Calculated properties

When Co5Ga4Al (P4/mmm) (+1.5% axial strain along [110] at fixed cross-section) is calculated with HSE12s+SOC, the computed Eg is 0.00 eV.

When Bi4As2O3 (P-3m1) is calculated with HISS, the computed Eg is 0.30 eV.